Simulation summary

With PBEsol, we obtain for the (010) surface of MgAl5 in C2/m (7.3 Å film) a work function of 3.93 eV.